{"formula": "SbAsS3", "sg": "Pnma", "xc": "HSE06, with r²SCAN's spin-orbit correction", "calculated photodiode band gap [eV]": 1.25}